Computed values

isolated slab with 8 metal-atom layers built from bulk ferroelectric Pca21 Hf0.5Zr0.5O2 in the (011) orientation, c is the polar axis, cation planes alternate between Hf and Zr, in-plane strain +1.5% (biaxial), nothing adsorbed
functional: r2SCAN+rVV10
remark: not checked against measurements; it may have no barrier to the lower form; only metastable; the k-mesh can miss a band edge
ionisation energy of the positively polarised face: 4.70 eV
IE of the P⁻ face: 6.34 eV
electron affinity (EA) on the face with positive polarisation charge: 1.79 eV
electron affinity of the negative polar surface: 3.43 eV
calculated band gap (counting any surface states): 2.91 eV